Calculated properties

formula  symmetry  system  experimental value  functional  remark  result
NiBi3  Pnma  (010) surface, 6.1 Å film  -  r2SCAN meta-GGA  -  electron work function 4.01 eV
Ag3AsS4  Pmn21  -  -  r²SCAN0  -  calculated energy of the lowest unoccupied state relative to the highest occupied state 2.668 eV
HfTi5Ga6  Immm  -  -  r2SCAN meta-GGA  -  N(E) within ~0.4 eV of EF 0.639 states/eV per atom
LaIrSiN  P4/nmm  Bi substituting for Ir, 1 in 8  -  r²SCAN+rVV10  -  substitution energy 5.36 eV
Al4Ca5  C2/m  -  -  r2SCAN meta-GGA  -  N(E) within ~0.4 eV of EF 0.671 states/eV per atom
PdIrHfSc  F-43m  -  -  HISS+SOC  -  N(E) within ~0.2 eV of EF 0.355 states/eV per atom; mean Fermi speed 6.393 10⁵ m/s
Ag4Pd5Mg  P4/mmm  (110)-oriented surface, d_slab = 8.9 Å  -  r²SCAN+SOC  -  N(E) within ~0.2 eV of EF 0.308 states/eV per atom
Mg3Se2Te  Cc  P replacing Se (site 1 of 2), substituted fraction x = 1/16  -  SOGGA11-X  doubtful  calculated largest gap near EF 2.755 eV
Pd4Nb5As4  I4/m  (110)-oriented surface, d_slab = 7.4 Å  -  r2SCAN meta-GGA  -  electron work function 4.12 eV
In2TeS4  I4/m  (100)-oriented surface, d_slab = 14.5 Å  -  r2SCAN meta-GGA  -  avg. NN distance rNN 2.474 Å; slab thickness d between the centres of the outermost atoms 13.96 Å; shortest interatomic distance 2.415 Å
GaPtSc  Pnma  -  -  DFT-LDA  doubtful: it includes the strain energy of another functional's geometry  E_f -1.08 eV atom⁻¹
AuPt8  I4/mmm  -  -  BEEF-vdW  -  N(E) within ~0.4 eV of EF 1.491 states/eV per atom
ordered Cd0.8Zn0.2Te  Cm  neutral vacant Cd site (site 1 of 4), cell size N_atoms = 30  Cd0.8Zn0.2Te (alloy, F-43m): optical gap = 1.57 eV (300 K, transmission cut-on energy, optical transmission)  HSE06 hybrid DFT  -  calculated largest gap near EF 1.600 eV; calculated energy of the lowest unoccupied state relative to the highest occupied state 0.000 eV
ordered MgPbSe1.5Te0.5  P1  -  -  MS1  -  direction-averaged hole mass mh (harmonic mean) 0.331 m₀
Ta2WC3  I4/mmm  (001) surface, 6.6 Å film  -  r2SCAN meta-GGA  -  N(E) within ~0.2 eV of EF 0.406 states/eV per atom
AuBa3  R-3m  (11-20)-oriented surface, d_slab = 11.5 Å  -  r²SCAN+D4+SOC  -  N(E) within ~0.2 eV of EF 1.238 states/eV per atom